Computed values

gaseous SnMe3(Me-amd)⁻, doublet, rearranged, anion of: (N,N'-dimethylacetamidinato)trimethyltin by ωB97X-D3(BJ) (remark: the ion is at best metastable) → shortest Sn–C interatomic distance 2.182 Å, shortest Sn–N interatomic distance 2.349 Å
gaseous SnMe3(OH)⁻, doublet, anion of: hydroxotrimethyltin by ωB97X-D3(BJ) (remark: the ion is at best metastable) → shortest centre–ligand Sn–C bond distance 2.178 Å, longest Sn(center)–C(ligand) distance 2.272 Å, R_Sn–O 2.137 Å, narrowest C–Sn–C angle 96 °, maximum bond angle θ(C-Sn-C) 101 °, smallest C–Sn–O bond angle 94 °